Calculated properties

Compound & Space group & System & Functional & Conduction-band effective mass [m0] \\
\hline
Sn2O3 & No. 14 & cell parameters taken from Pb2O3 & LAK & 0.98 \\
Al2Ga3InN6 & No. 8 & (001) in-plane biaxial strain of -1.5% & LDA & 0.23 \\
Ti2ZrPb3O9 & No. 99 & (001) in-plane biaxial strain of +0.75% & PBE+U & 1.07 \\
Hf2SSe3 & No. 5 & - & PBE & 1.12 \\